According to harmonic transition-state theory on r2SCAN+rVV10//rev-vdW-DF2, NH$_3$* dissociation into NH$_2$* + H* on the Ir(111) surface at an acac coverage of 3.1 nm⁻² (1.61 nm² cell, acac: acetylacetonate) (remark: the same calculation in rev-vdW-DF2 missed its lab check on clean surfaces' barriers; the layer rearranges into a higher form than its reference, and a lower one may exist; the layer has a lower arrangement that the search missed; the layer rearranges into a lower form than its reference; the search may have missed a lower arrangement of the layer) has a 200 °C forward rate constant, log10(k/s⁻¹) of 1.0, a 300 °C forward rate constant, log10(k/s⁻¹) of 3.2 and a 400 °C forward rate constant, log10(k/s⁻¹) of 4.7.